Simulation summary

Sr2SiGeO6 (P21) was studied in PBEsol, where its static dielectric constant κ equals 11.0. Within PBEsol, Ga7NAs6 (R3m) is found to have a calculated band gap of 0.00 eV.